[r2SCAN] Sr2NiO4 (space group Cmce): average volume per atom = 12.6 Å3/atom
[r2SCAN+U] calcium metavanadate (space group C2/m, No. 12): calculated energy gap = 3.26 eV